Computed values

formula, case, functional, remark, result
a-SiO2 with a surface OH coverage of 4.1 per nm², "bis(ethylcyclopentadienyl)ruthenium adsorbed on a full inhibitor layer of (dimethylamino)trimethylsilane (bound by SiMe3(NMe2) + H* → SiC3H9* + C2H7N; 2.8 per nm²), less one molecule per cell,, 1.45 nm² cell, gas at 10 Pa", transition-state theory on ωB97M-V//r2SCAN+rVV10, not checked against measurements; one patch of a glass that a learned potential made; the slab has a lower form; with estimated vibrations, "log10 of the equilibrium fractional coverage by the intact molecule, ignoring reactions (250 °C) -6.7"
a-InGaZnO4 (cooling rate 3 K/ps), "O atom (neighbours Ga at 1.88 Å (which has 4 O), Ga at 1.88 Å (5 O), In at 2.07 Å (5 O); 3.93 Å from the defect) at an O vacancy (charge 0; the missing O was bonded to 2 In, 1 Ga and 1 Zn; nearest metals Zn at 1.5 Å, In at 1.9 Å, Ga at 2.1 Å, In at 3.0 Å and Ga at 3.6 Å)", r2SCAN, such values missed their lab check; a learned potential made the glass; includes a lasting rearrangement of the glass, quadrupole coupling C_Q of ¹⁷O 5.45 MHz; field-gradient asymmetry η 0.29
clean (001)-oriented monoclinic HfO2 surface, "surface Hf atom (bonded to 5 O, and to O of the adsorbate; 0.7 Å below the adsorbate-free surface's top heavy atom) beside reacted MoO2Cl2 (split into ClMoO2 (on Hf and O) and Cl (on Hf)), coverage 0.95 per nm²", r2SCAN on r2SCAN+rVV10 geometries, "the surface is metastable, as it has a lower form; other products may be lower", "Bader charge of Hf (ground state) 2.62 e; Bader charge of Hf (with the core hole, counting its charge) 2.77 e"